DFT results

At the PBEsol (partly with r2SCAN force constants) + T-matrix and Boltzmann transport level, silicon-site indium in β-silicon nitride (space group #176) (charge state -3, off-site In (interstitial–vacancy-like), free-carrier scattering neglected, defect concentration 1×10²⁰ cm⁻³) (remark: the same calculation in r2SCAN missed its lab check on dopants that give free carriers; this method makes the pure crystal's conductivity far too high) shows a mean inverse phonon lifetime at 2 THz from the defect mass difference alone of 2.0 ns⁻¹, a mean inverse phonon lifetime at 3 THz from the defect mass difference alone of 18 ns⁻¹, a mean inverse phonon lifetime at 4 THz from the defect mass difference alone of 73 ns⁻¹, a mean inverse phonon lifetime at 6 THz from the defect mass difference alone of 160 ns⁻¹, a mean inverse phonon lifetime at 8 THz from the defect mass difference alone of 80 ns⁻¹ and a mean inverse phonon lifetime at 12 THz from the defect mass difference alone of 61 ns⁻¹.

According to r2SCAN meta-GGA, indium-site lithium in bixbyite indium(III) oxide (6-fold O-coordinated In site, mean distance 2.19 Å, total magnetic moment 1 μB for q = +1 and 0 μB for q = 0) (remark: the same atoms are lower as another defect; from an extrapolated curve; such barriers missed their lab check, and real ones can be far lower) has a Marcus barrier for electron capture in charge state +1 of 0.00 eV.

At the HSE06 on r2SCAN geometries level, a Zn atom (with a share of the trapped electrons; neighbours O at 1.93, 1.98 and 2.01 Å; nearest metal In at 2.77 Å; 2.1 Å from the defect) at an O vacancy (charge 0; the missing O was bonded to 3 In and 1 Zn; nearest metals In at 1.2 Å, Zn at 2.1 Å, In at 2.3 Å, In at 3.1 Å and In at 3.2 Å) in amorphous In-Zn oxide (In:Zn = 1:2) (remark: such values missed their lab check; a learned potential made the glass; the structure isn't a minimum in HSE06) shows an electric quadrupole interaction constant C_Q(⁶⁷Zn) of 18.0 MHz and an electric field gradient asymmetry parameter of 0.19.

According to r2SCAN+rVV10, AlMe3 adsorbed on Si(100)-(2×1), with one NH2 and one H on each dimer, and every NH2 on the same side of the row (molecular adsorbate, areal density 0.85 nm⁻²) (remark: not checked against measurements; counts from the monomer, though the vapour can be largely dimers) has an E_ads (negative for stable adsorption) of -1.36 eV.

At the r2SCAN+rVV10//PBE0-D3(BJ) level, the gas-phase reaction AlH(N(CH3)2)2 → AlH2(N(CH3)2) + CH3NCH2 (remark: the same calculation in ωB97M-V missed its lab check) shows an enthalpy of reaction at 298 K of 175.5 kJ/mol.

According to r2SCAN-D4//ωB97X-D3(BJ), In(CF₃)₃(g) dissociating to In(CF₃)₂(g) and CF₃(g) (remark: not checked against measurements) has a bond strength (BDE, 0 K) of 2.17 eV.

According to RPBE on r2SCAN+rVV10 geometries, a short-circuited Al(001)/BaTiO₃(001)/Al(001) capacitor with a tetragonal P4mm film (16 cation planes thick, ending in TiO2 below and BaO above, fcc Al strained to fit the film, abrupt single-domain model, polarized away from the top interface) (remark: the same calculation in HSE06 missed its lab check; an electrode reconstructed; carriers spilled into the film in r2SCAN+rVV10, so barriers and fields reflect a pinned band edge, not the interface) has a conduction-band offset from the electrode Fermi level (P away from the interface) of -0.42 eV, an E_C − E_F at the interface that the polarisation points towards of -0.14 eV, a p-type Schottky barrier with polarisation pointing away from the interface of 2.32 eV and a hole Schottky barrier height with polarization pointing toward the interface of 2.03 eV.

At the LDA on rescaled PBEsol geometries level, the step along [011] on the Al-ended (100) surface of ruthenium aluminide (RuAl) (space group #221) (unreconstructed, one layer high, from the vicinal (2 -1 1) surface with terraces 4.2 Å wide, third lowest-energy edge termination in PBEsol at midway chemical potentials, whose least coordinated atom is Ru with 8 neighbours, with 1 fewer Al atom per period than the crystal and its terraces would have) (remark: the same calculation in r2SCAN+rVV10 missed its lab check) shows an E_step per period (μ halfway between the pure-element limits) of 2467 meV, a step formation energy β per unit length (chemical potentials halfway between the elemental limits) of 589.1 meV/Å, a step formation energy per period in the Ru-rich limit (μ_Ru of pure Ru) of 1839 meV and a step formation energy per period in the Al-rich limit (μ_Al of pure Al) of 3095 meV.

According to RPBE on rescaled r2SCAN geometries, a free-standing 0.74 nm thick (100) film of rhodium aluminide (RhAl) (space group #221) (5 atomic planes thick, aluminum outermost on each side) (remark: not checked against measurements) has an energy ΔE above the bulk crystal at T = 0 K with Al metal as the reservoir for atoms in excess of stoichiometry of 0.330 eV atom⁻¹ and an excess energy per unit nominal surface area at 0 K with metallic aluminum as the reference for surplus atoms of 1.45 J/m^2.

According to r2SCAN+rVV10//rev-vdW-DF2, the reaction Ru(tmm)(CO)3* → Ru(tmm)(CO)2* + CO* on Ru(10-15) (tmm: trimethylenemethane) (remark: the same calculation in rev-vdW-DF2 missed its lab check; an earlier saddle may be higher; it probably has a faster way to split; the saddle is mainly another motion than the bond's breaking) has an energy barrier for the surface reaction from the adsorbed initial state of 0.13 eV and an energy of the activated complex relative to the reactant in the gas phase of -5.29 eV.

At the HSE06 on r2SCAN geometries level, a Ga atom (bonded to 4 O; 3.34 Å from the defect) at an O vacancy holding one H (charge -1; as H on metal; the missing O was bonded to 2 In and 1 Zn; nearest metals In at 1.9 Å, In at 2.0 Å, In at 2.6 Å, Ga at 3.2 Å and Ga at 3.3 Å) in a-InGaZnO₄ (cooling rate 270 K/ps) (remark: such values missed their lab check; a learned potential made the glass; metals trap two of the electrons, and in HSE06 such forms are almost never as stable as charge +1; includes a lasting rearrangement of the glass) shows a ⁷¹Ga C_Q of 22.6 MHz.

According to r2SCAN meta-GGA, Ru substituting for Al at the Σ5 (310)[001] symmetric tilt grain boundary in L12 Al3Sc (one solute atom per 1.06 nm²) (remark: not checked against measurements) has a Rice-Wang change in cleavage work per impurity atom (negative when embrittling), impurity at its minimum-energy site on either cleaved surface of 0.88 eV, a Δ(2γ_int), solute at its most stable site on either fracture surface of 0.13 J/m^2 and a ΔE_seg,surf vs substitutional site in bulk Al₃Sc, most stable site on either fracture surface, negative if bound of -0.76 eV.

According to PBEsol ΔSCF on r2SCAN+rVV10 geometries, a surface Hf atom (bonded to 4 F and 4 O; 2.2 Å below the adsorbate-free surface's top heavy atom) beside intact adsorbed RuO4 on monoclinic HfO₂(1̄11) fluorinated to 18.3 F atoms/nm² (adsorbate coverage of 0.76 per nm²) (remark: its lab check passed, but had no case like this; the surface is metastable, as it has a lower form; a bond of the surface opens; less sure for a transition metal in a compound) has a ΔE_B(Hf 4f7/2) relative to the substrate line of 0.97 eV.

According to r2SCAN meta-GGA, wurtzite AlN ((0001) film at -2% biaxial strain, uniform polarization reversal through the layered hexagonal structure) (remark: the same calculation in r2SCAN+rVV10 missed its lab check; real films switch at far lower fields) has an E_c (intrinsic, max. path slope, forward) of 47.7 MV/cm and a backward-switching intrinsic E_c, from the steepest gradient of the energy–polarization path of 47.7 MV/cm.

According to r2SCAN on r2SCAN+rVV10 geometries, a free-standing α-Al₂O₃(0001) thin film (corundum, R3̄c, 8 cation layers) (indices referred to a 4.8 × 4.8 × 13.0 Å cell, 1 × (2 N substituting for 3 O) per 20 Å² surface cell on each side) (remark: not checked against measurements; it may have no barrier to the lower form; only metastable) has a specific surface energy (mean of both faces, relative to the crystal and free NH3 and H2O at 0 K) of 8.2 J/m^2, an energy relative to the bulk α (corundum, R-3c) phase and free NH3 and H2O at 0 K of 1250.7 meV per cation, an energy of the substituted film plus released H₂O minus that of the bare film plus consumed NH₃, per 3 O replaced by 2 N of 7.667 eV and an abs. face-to-face vacuum-level offset of 1.21 eV.

According to r2SCAN+rVV10//rev-vdW-DF2, the iridium (211) surface with adsorbed SiH (supercell area of 1.09 nm²) (remark: at best metastable in rev-vdW-DF2) has a mean formation energy per adsorbate at 14.6 per nm², against SiH₄(g) and H₂(g) of -1.53 eV.

At the r2SCAN + Boltzmann transport with a constant mean free path level, AuCu3-type Pd₃Y (cell and coordinates from the r²SCAN meta-GGA) (remark: this method missed its lab check) shows a low-field Hall coefficient R_0 at T = 295 K of 1.36 ×10⁻¹⁰ m³/C.

According to r2SCAN meta-GGA, an O atom (bonded to 4 In; 3.11 Å from the defect) at an O vacancy (charge +2; the missing O was bonded to 4 In; nearest metals In at 2.2 Å, In at 2.2 Å, In at 2.7 Å, In at 3.4 Å and In at 3.7 Å) in a-InGaZnO (In:Ga:Zn = 4:1:1) (remark: such values missed their lab check; a learned potential made the glass; includes a lasting rearrangement of the glass) has a ¹⁷O C_Q of -1.87 MHz and an electric field gradient asymmetry parameter of 0.77.

At the PBE0-D3(BJ)//ωB97X-D3(BJ) level, the gas-phase ion-pair formation e⁻ + Mo(NtBu)2(NMe2)2 → Mo(NtBu)2(NMe2)⁺ + NMe2⁻ + e⁻ (remark: not checked against measurements) shows a reaction threshold energy from thermochemistry at 0 K of 9.00 eV.

At the RPBE on r2SCAN+rVV10 geometries level, a slab of hexagonal wurtzite GaN(0001) in contact on both sides with the (0001) surface of short-circuited titanium electrodes (8 cation planes thick, hcp Ti strained to fit the film, single domain) (remark: not checked against measurements; an electrode reconstructed; an interface reacted; carriers spilled into the film in r2SCAN+rVV10, so barriers and fields reflect a pinned band edge, not the interface) shows an out-of-plane electric field E_z inside the film (negative if antiparallel to P) of 6.6 MV/cm.

At the transition-state theory on RPBE with r2SCAN+rVV10's prefactor level, a single Co adatom on a single pseudomorphic layer of Nb on Ta(110) (remark: not checked against measurements; functionals disagree on its spin; the added element's arrangement is assumed) shows a k_hop per path along the easiest direction (T = 25 °C) of 140000 s⁻¹, a k_hop per path along the easiest direction (T = 100 °C) of 3.6e+06 s⁻¹, a k_hop per path along the easiest direction (T = 250 °C) of 1.5e+08 s⁻¹ and a k_hop per path along the easiest direction (T = 400 °C) of 1.2e+09 s⁻¹.

At the r2SCAN+rVV10//rev-vdW-DF2 level, the elementary step CH₃CH(CH₃)NC(CH₃)NC(CH₂)CH₃* → CH₃CH(CH₃)NC(CH₃)N* + CH₃CCH₂* on θ-CuAl₂(001) with Al termination (remark: the same calculation in rev-vdW-DF2 missed its lab check) shows an energy barrier for the surface reaction from the adsorbed initial state of 1.02 eV.

At the optB88-vdW//r2SCAN+rVV10 level, the reaction O-H* + HfCl4 → O-HfCl3* + HCl at a full inhibitor layer of butyl(dimethylamino)dimethylsilane (bound by SiMe2(nBu)(NMe2) + H* → SiC6H15* + C2H7N; 2.1 per nm²) on amorphous SiO2 with 4.1 OH per nm² (1.45 nm² cell) (remark: not checked against measurements; one patch of a glass that a learned potential made; the separated products may be too high; the slab has a lower form) shows a reaction energy between isolated reactants and isolated products of -0.09 eV.

At the r2SCAN meta-GGA level, a free-standing 2.28 nm thick (001) film of tantalum phosphide (TaP) (space group #109) (16 atomic layers thick, inequivalent surfaces, Ta termination on top, T = 300 K, current ∥ the more conductive in-plane ⟨100⟩ axis) (remark: not checked against measurements; magnetic here, unlike the bulk, perhaps spuriously; functionals differ widely on its moments) shows a ballistic conductance per unit width at E − E_F = -0.2 eV of 10.9 G₀/nm, a ballistic conductance per unit width at E − E_F = -0.1 eV of 9.76 G₀/nm, a ballistic conductance per unit width at E − E_F = +0.1 eV of 6.22 G₀/nm and a ballistic conductance per unit width at E − E_F = +0.2 eV of 5.72 G₀/nm.

At the a collision-limit estimate on PBE0-D3(BJ) level, the gas-phase reaction Bi(NMe2)3 → Bi(NMe2)2 + NMe2 (remark: not checked against measurements) shows a log10 of an upper bound on the high-pressure rate constant in s⁻¹ at 200 °C of 0.6, a log10 of an upper bound on the high-pressure rate constant in s⁻¹ at 300 °C of 4.0 and a log10 of an upper bound on the high-pressure rate constant in s⁻¹ at 400 °C of 6.4.

According to r2SCAN+rVV10//rev-vdW-DF2, the NH* + O* → OH* + N* step on the Ni/Si-terminated (111) facet of NiSi (remark: the same calculation in rev-vdW-DF2 missed its lab check; a much lower path may exist) has an activation energy E_a (reference: reactants adsorbed separately) of 1.38 eV.

According to scalar-relativistic r2SCAN, a pair of neutral Se and Au atoms in vacuum (lowest-energy state found, separate α and β spatial orbitals) has a difference between the numbers of majority- and minority-spin electrons at 0.9 Å of 1, a difference between the numbers of majority- and minority-spin electrons at 1 Å of 1, a difference between the numbers of majority- and minority-spin electrons at 1.1 Å of 1, a difference between the numbers of majority- and minority-spin electrons at 1.2 Å of 1, a difference between the numbers of majority- and minority-spin electrons at 1.3 Å of 1 and a difference between the numbers of majority- and minority-spin electrons at 1.4 Å of 1.

At the PBE0-D3(BJ)//ωB97X-D3(BJ) level, gaseous RhF4⁻ (triplet, anion of: rhodium tetrafluoride) (remark: the singlet is spin-contaminated, so the true gap is probably about twice this) shows a triplet-to-singlet electronic energy change of 0.42 eV.

According to ωB97X-D3(BJ), gaseous Al(cyclo[NSiH2NHSiH2])(CH3)2 has a net dipole moment of 0.12 D.

At the rev-vdW-DF2//r2SCAN+rVV10 level, the reaction Ru(cymene)(chd) → Ru(chd)* + cymene* (Ru(cymene)(chd) = (1,3-cyclohexadiene)(p-cymene)ruthenium) on bare C54-TiSi2(001) (1.57 nm² cell) (remark: not checked against measurements; other bonds change too; the slab has a lower form) shows an E(adsorbed products) − E(separated reactants), with the surface annealed of -3.27 eV.

At the transition-state theory on RPBE//r2SCAN+rVV10 level, the reaction WCl5 → WCl4* + Cl* (dissociative adsorption) on pristine Rh(111) surface (0.99 nm² supercell) (remark: r2SCAN+rVV10 missed its lab check on barriers; its electronic state is in doubt; r2SCAN+rVV10's magnetism here may be an artefact) shows a log₁₀ of the first-order rate constant for reaction from the adsorbed state, in s⁻¹, at 100 °C of 11.9, a log₁₀ of the first-order rate constant for reaction from the adsorbed state, in s⁻¹, at 200 °C of 12.1 and a log₁₀ of the first-order rate constant for reaction from the adsorbed state, in s⁻¹, at 300 °C of 12.2.

According to optB88-vdW//r2SCAN+rVV10, the reaction [C2H3O2]* + Hf(MeCp)2Me(OMe) → Me* + [C2H3O2]Hf(MeCp)2(OMe)* (Hf(MeCp)2Me(OMe) = methoxo(methyl)bis(methylcyclopentadienyl)hafnium) at a full inhibitor layer of acetic acid (bound by AcOH → C2H3O2* + ½ H2; 6.7 per nm²), less one molecule per cell, on pristine Cu(111) (surface cell area 1.48 nm²) (remark: not checked against measurements; an unconfirmed saddle) has an E_TS relative to the separated reactants of 0.50 eV and a reaction barrier from the adsorbed state of 1.40 eV.